Calculated properties

HfNb6Mo2 (001) surface in C2/m, 9.3 Å film by HSE06 (remark: doubtful: it includes the strain energy of another functional's geometry) -> surface energy 2.4 J/m2
BaSc2As2 (100) surface in I4/mmm, 4.4 Å film by vdW-DF3-opt1 (remark: doubtful: it includes the strain energy of another functional's geometry) -> surface energy 0.9 J/m2
Li3Ba3SbBi2 in P-62m by PBEsol -> density 5.554 g/cm³, mean distance to the nearest neighbour 3.260 Å, lattice constant a 8.206 Å, lattice constant c 4.986 Å, mean distance from Li to its 12 nearest neighbours 3.541 Å
AgBi2Se3Cl (010) surface in P21/m, 10.2 Å film by HISS -> theoretical smallest direct gap 1.994 eV